First-principles data

| Compound | Symmetry | System | Functional | Specific surface energy [J m⁻²] |
|---|---|---|---|---|
| Sc2Fe3Al | P63/mmc | (21-30) surface | r2SCAN | 2.00 |
| monoclinic Cr2GeSb4O13(100) surface | Cc | - | r2SCAN+U | 0.67 |
| V3Cd4C2 | R-3m | (0001) surface | r2SCAN | 0.34 |
| Heusler Ni2LiGe(111) surface | Fm-3m | - | r2SCAN | 1.30 |
| tetragonal Cu4Bi4O4S5(001) surface | P4/mmm | - | r2SCAN+rVV10 | 0.21 |
| orthorhombic CoFe3Sc2(011) surface | Cmcm | - | r2SCAN | 2.16 |
| monoclinic SnAlZnCu3O6(13-1) surface | C2 | - | r2SCAN | 0.89 |
| monoclinic Mo4Au2S9(001) surface | P21 | - | r2SCAN+rVV10 | 0.19 |
| triclinic MoIn23Sc8S47Cl(111) surface | P1 | - | r2SCAN | 0.27 |
| trigonal Mn2CaP2(10-12) surface | P-3m1 | - | r2SCAN | 1.08 |
| hexagonal PtMgGe(20-21) surface | P-62m | - | PBEsol | 1.18 |
| orthorhombic ZnY2Se4(201) surface | Pnma | - | r2SCAN+rVV10 | 0.73 |